First-principles data

Formula & Symmetry & Case & Functional & Remark & Result \\
\hline
Cu2InAlTe4 & I-4, No. 82 & -1.2% uniaxial strain along [110] & PET-OMAD-S (machine-learned potential) & - & strain-induced change in total energy 0.742 meV per atom; applied uniaxial stress (σ > 0 for tension) -0.695 GPa \\
Fe2Co3Pt3 & P-4m2, No. 115 & -2.4% uniaxial strain along [001] & MACE-MPA-0 (machine-learned potential) & - & strain-induced change in total energy 4.207 meV per atom; applied uniaxial stress (σ > 0 for tension) -4.136 GPa \\
rock-salt AgCl & Fm-3m & -1.5% biaxial strain in the (110) plane & vdW-DF & - & strain-induced change in total energy 1.004 meV per atom; average in-plane stress (tensile positive) -0.449 GPa \\
MoV3Se8 & C2/m, No. 12 & -0.8% biaxial strain in the (001) plane & PET-OMat-S (machine-learned potential) & - & strain-induced change in total energy 1.133 meV per atom; average in-plane stress (tensile positive) -1.204 GPa \\
1T-HfSe2 & - & -1.5% biaxial strain in the (0001) plane & DFT (LDA) & - & strain-induced change in total energy 5.137 meV per atom; average in-plane stress (tensile positive) -2.359 GPa \\
TaW2Mo3 & Pm, No. 6 & +0.75% uniaxial strain along [100] & EAM (force field) & - & strain-induced change in total energy 0.880 meV per atom; applied uniaxial stress (σ > 0 for tension) 2.330 GPa \\
alpha-GaN & - & +3% biaxial strain in the (11-20) plane & Tersoff (force field) & - & strain-induced change in total energy 22.76 meV per atom; average in-plane stress (tensile positive) 10.39 GPa \\
Al4Se3S & P3m1, No. 156 & -1.5% biaxial strain in the (0001) plane, other dimensions held & PET-OMAD-S+D3(BJ) (machine-learned potential) & - & strain-induced change in total energy 4.093 meV per atom; average in-plane stress (tensile positive) -2.041 GPa \\
wurtzite AlN & P63mc & +1.6% biaxial strain in the (10-10) plane, other dimensions held & MEAM (force field) & - & strain-induced change in total energy 8.310 meV per atom; average in-plane stress (tensile positive) 7.678 GPa \\
Pt2CuAl & P4/mmm, No. 123 & +3% uniaxial strain along [110], other dimensions held & MACE-MPA-0 (machine-learned potential) & - & strain-induced change in total energy 12.21 meV per atom; applied uniaxial stress (σ > 0 for tension) 8.735 GPa \\
HfGeO4 & I4_1/a, No. 88 & -3% biaxial strain in the (001) plane & DFT-PBEsol & doubtful & strain-induced change in total energy 30.73 meV per atom \\
Pd2Ni2SiGe3 & Pm & +1.5% biaxial strain in the (001) plane & PET-OMat-S (machine-learned potential) & - & strain-induced change in total energy 3.157 meV per atom; average in-plane stress (tensile positive) 2.300 GPa \\
Pt3Cu & Pmmm, No. 47 & -2.4% uniaxial strain along [001] & MACE-MPA-0 (machine-learned potential) & - & strain-induced change in total energy 6.321 meV per atom; applied uniaxial stress (σ > 0 for tension) -6.082 GPa \\
SnGe2SiO8 & Pm, No. 6 & -4.5% uniaxial strain along [010] & rigid-ion Morse (force field) & - & strain-induced change in total energy 25.25 meV per atom; applied uniaxial stress (σ > 0 for tension) -19.11 GPa \\
SrLaGaO4 & I4mm, No. 107 & +1.5% biaxial strain in the (110) plane & PET-OMat-S (machine-learned potential) & - & strain-induced change in total energy 4.737 meV per atom; average in-plane stress (tensile positive) 3.575 GPa \\
Ru2CTe & Pmn21 & +0.8% biaxial strain in the (001) plane & PET-OMAD-S (machine-learned potential) & - & strain-induced change in total energy 1.255 meV per atom; average in-plane stress (tensile positive) 1.746 GPa \\
W2MoSi6 & C222, No. 21 & -1.5% uniaxial strain along [100] & DFT-PBEsol & - & strain-induced change in total energy 3.955 meV per atom; applied uniaxial stress (σ > 0 for tension) -6.367 GPa \\
Ga5As3Sb2 & R3m, No. 160 & +2.4% biaxial strain in the (11-20) plane & DFT (r2SCAN) & - & strain-induced change in total energy 11.78 meV per atom; average in-plane stress (tensile positive) 3.059 GPa \\
Ag4TeO5 & P-1, No. 2 & +1% biaxial strain in the (010) plane & DFT-PBEsol & - & strain-induced change in total energy 0.489 meV per atom; average in-plane stress (tensile positive) 0.756 GPa \\
SnSeN2S & I-4m2, No. 119 & +2% uniaxial strain along [110] & WC & - & strain-induced change in total energy 1.915 meV per atom; applied uniaxial stress (σ > 0 for tension) 2.109 GPa \\
SrH4O3 & Pmc21 & +0.8% biaxial strain in the (100) plane & PET-OMat-S+D3(BJ) (machine-learned potential) & - & strain-induced change in total energy 0.250 meV per atom; average in-plane stress (tensile positive) 0.561 GPa \\
Cd4TeSSe2 & P3m1, No. 156 & -3% biaxial strain in the (0001) plane & DFT-PBEsol & - & strain-induced change in total energy 13.79 meV per atom; average in-plane stress (tensile positive) -2.549 GPa \\
NbW3C2N2 & Pmm2 & +2% biaxial strain in the (001) plane, other dimensions held & PET-OMat-S (machine-learned potential) & - & strain-induced change in total energy 22.95 meV per atom; average in-plane stress (tensile positive) 16.51 GPa \\
Ga3AlO6 & Cm, No. 8 & -0.8% biaxial strain in the (100) plane & DFT-PBE & - & strain-induced change in total energy 1.098 meV per atom; average in-plane stress (tensile positive) -1.932 GPa \\
Bi2Sb4Se2Te7 & Cm & -3% biaxial strain in the (100) plane & PET-MAD-S 1.6+D3(BJ) (machine-learned potential) & - & strain-induced change in total energy 11.82 meV per atom; average in-plane stress (tensile positive) -2.054 GPa \\
SnSi2CGe2 & Cm & +2.4% biaxial strain in the (001) plane, other dimensions held & DFT-PBE & - & strain-induced change in total energy 12.20 meV per atom; average in-plane stress (tensile positive) 4.095 GPa \\
monoclinic WO3 & P21/c & +3.6% shear strain between [100] and [010] & DFT-PBE & - & strain-induced change in total energy 3.429 meV per atom; shear stress σs 2.161 GPa \\
Hf5TaN6 & Amm2, No. 38 & +1.6% biaxial strain in the (001) plane, other dimensions held & DFT-PBE & doubtful & strain-induced change in total energy 11.72 meV per atom \\
Nb2W5 & C2/m, No. 12 & -1.5% biaxial strain in the (010) plane, other dimensions held & MACE-MPA-0 (machine-learned potential) & - & strain-induced change in total energy 18.21 meV per atom; average in-plane stress (tensile positive) -12.33 GPa \\
Ge2N2O & Cmc2_1, No. 36 & -1.5% uniaxial strain along [001] & MACE-MPA-0 (machine-learned potential) & - & strain-induced change in total energy 1.896 meV per atom; applied uniaxial stress (σ > 0 for tension) -2.843 GPa \\
WN2 & P-6m2, No. 187 & +2% uniaxial strain along [1-100], other dimensions held & optB88-vdW & - & strain-induced change in total energy 6.722 meV per atom; applied uniaxial stress (σ > 0 for tension) 10.92 GPa \\
SrZrO3 & Pnma, No. 62 & +1.5% uniaxial strain along [010], other dimensions held & PET-OMat-S+D3(BJ) (machine-learned potential) & - & strain-induced change in total energy 2.613 meV per atom; applied uniaxial stress (σ > 0 for tension) 3.941 GPa \\